Calculated properties

Cu3Au-type Pt3In by HISS (remark: without LO-TO splitting) => highest Γ-point phonon frequency 191 1/cm
Ta8CuRuRh2 (I4/mmm) by r2SCAN meta-GGA (remark: without LO-TO splitting) => highest Γ-point phonon frequency 197 1/cm
MnAg2AuS4 (I-42m), +1% biaxial strain in the (001) plane by HSE06 hybrid DFT (remark: without LO-TO splitting) => highest Γ-point phonon frequency 331 1/cm
La4Pt (P2/m) by HSE06 hybrid DFT (remark: without LO-TO splitting) => highest Γ-point phonon frequency 129 1/cm
GaAl2N3 (I-4m2) by r2SCAN meta-GGA (remark: without LO-TO splitting) => highest Γ-point phonon frequency 790 1/cm
In3AlP3As (Amm2), -1.2% biaxial strain in the (010) plane by r2SCAN+D3(BJ)-ATM (remark: without LO-TO splitting) => highest Γ-point phonon frequency 410 1/cm
LaSc2H3At6 (Cm), on the lattice of LaSc2F3At6 by PET-MAD-S 1.6+D3(BJ) (machine-learned potential) (remark: without LO-TO splitting) => highest Γ-point phonon frequency 967 1/cm
TiIrRhPt (Pmmm), +1.5% uniaxial strain along [100] by PET-OMAD-S (machine-learned potential) (remark: without LO-TO splitting) => highest Γ-point phonon frequency 214 1/cm